{"formula": "Au (1 1 0)", "sg": "Im-3m, cubic", "case": "film thickness 4.6 Å", "xc": "LDA", "computed band gap [eV]": 0.00, "lab value": "bulk Au (Fm-3m): band gap 0 eV (a metal, no gap)"}
{"formula": "ordered Ga0.8Al0.2P0.4As0.6 (1 0 0)", "sg": "I-4m2, tetragonal", "case": "film thickness 7.9 Å", "xc": "PBE", "remark": "doubtful: it includes the strain energy of another functional's geometry", "surface energy [J/m²]": 0.64}
{"formula": "TiZr2SiO8", "sg": "I-4m2, tetragonal", "case": "La substituting for Zr (site 1 of 2), substitution level 1/6", "xc": "PBE", "computed widest gap near the Fermi level [eV]": 3.405, "computed gap between filled and empty levels [eV]": 0.000}
{"formula": "ordered In0.5Ga0.5As (11-20)", "sg": "P3m1, trigonal", "case": "film thickness 6.3 Å", "xc": "optB88-vdW", "ionization potential [eV]": 5.29}
{"formula": "WTaS4", "sg": "Pmma, orthorhombic", "case": "two-dimensional crystal, 1-layer slab", "xc": "optB88-vdW", "remark": "doubtful: it includes the strain energy of another functional's geometry", "energy of formation [eV per atom]": -1.08}
{"formula": "ordered ZrSSe0.5Te0.5", "case": "neutral vacancy on the S sublattice (site 1 of 2) in a sheet, 36 atoms per supercell, pure elements as reference", "xc": "r²SCAN", "remark": "doubtful: it includes the strain energy of another functional's geometry", "defect formation energy [eV]": 3.80}
{"formula": "PtSnS4", "sg": "C2/m, monoclinic", "case": "two-dimensional crystal, 1-layer slab", "xc": "vdW-DF", "ionization potential [eV]": 6.39}
{"formula": "TiO2-II (1 0 0)", "case": "film thickness 9.1 Å", "xc": "HSE06", "ionization potential [eV]": 8.84, "lab value": "TiO2 (anatase, I41/amd): ionisation energy 7.3 eV (valence band maximum relative to vacuum)"}
{"formula": "TaNb", "sg": "Pm-3m", "case": "(110) surface, 7.0 Å film", "xc": "WC", "density of states within about 0.2 eV of the Fermi level [states/eV per atom]": 1.169}
{"formula": "KFe2S3", "sg": "Cmcm", "case": "neutral S vacancy (4-fold site), 24-atom cell", "xc": "PBEsol", "remark": "doubtful", "mean outward shift of the defect site's first shell of neighbours [Å]": -0.022, "largest shift of a host atom [Å]": 0.367}
{"formula": "ordered PbHf0.5Ti0.5O3", "sg": "I4/m, tetragonal", "xc": "LDA", "density [g/cm³]": 9.762, "mean distance to the nearest neighbour [Å]": 2.092, "lattice constant a [Å]": 5.590, "lattice constant c [Å]": 8.022, "mean distance from Pb to its 12 nearest neighbours [Å]": 2.815}
{"formula": "Ag2LiNa2F5", "sg": "Imm2, orthorhombic", "xc": "SevenNet-0 (machine-learned potential)", "energy of formation [eV per atom]": -2.01}
{"formula": "W2RuZr3Si3", "case": "slab cut parallel to the (010) plane, ~12 Å thick ({10-10} of the parent hexagonal lattice)", "xc": "PBE", "computed band gap [eV]": 0.00}
{"formula": "ordered W0.5Mo0.5S1.5Se0.5", "sg": "P3m1, trigonal", "case": "neutral vacancy on the Mo sublattice, 24 atoms per supercell, pure elements as reference", "xc": "SevenNet-0+D3(BJ) (machine-learned potential)", "defect formation energy [eV]": 5.72}
{"formula": "Li2TaNbO6", "sg": "R3", "case": "neutral Li-on-Nb antisite, 40-atom cell, from the pure elements", "xc": "vdW-DF-C09", "remark": "doubtful: it includes the strain energy of another functional's geometry", "defect formation energy [eV]": 12.72}
{"formula": "2H-SiC", "sg": "P63mc", "case": "(10-10) surface, 10.7 Å film, hydrogen-capped", "xc": "PBE", "ionization potential [eV]": 4.95}
{"formula": "SnSi5 (11-20)", "sg": "P3m1, trigonal", "case": "slab thickness 8.0 Å, H-passivated", "xc": "PBE", "ionization potential [eV]": 4.71}
{"formula": "Na2TaNbS6", "sg": "R3", "xc": "PBE", "density [g/cm³]": 3.892, "mean distance to the nearest neighbour [Å]": 2.406, "lattice constant a [Å]": 6.699, "lattice constant c [Å]": 16.87, "mean distance from Na to its 6 nearest neighbours [Å]": 2.921}
{"formula": "CdI2-type SnSe2", "xc": "HSE06@PBE", "computed band gap [eV]": 0.90, "lab value": "band gap 0.97 eV (trigonal, indirect)"}
{"formula": "HfSn2Se6", "sg": "C2/m", "case": "sheet, 2 layers", "xc": "optB88-vdW", "electron affinity [eV]": 5.98}
{"formula": "GeSiN2O", "sg": "Cm, monoclinic", "xc": "WC", "remark": "doubtful: it includes the strain energy of another functional's geometry", "energy of formation [eV per atom]": -1.12}
{"formula": "β-AlLi", "case": "neutral vacancy on the Al sublattice, 32-atom supercell, Al-rich conditions", "xc": "PET-OMat-S (machine-learned potential)", "defect formation energy [eV]": 0.92}
{"formula": "Ti3SrBa2O9", "sg": "P4mm, tetragonal", "xc": "LDA", "computed widest gap near the Fermi level [eV]": 1.740, "computed gap between filled and empty levels [eV]": 1.740}
{"formula": "CaFCl", "sg": "P3m1, trigonal", "xc": "LDA (VWN)", "computed smallest direct gap [eV]": 4.782}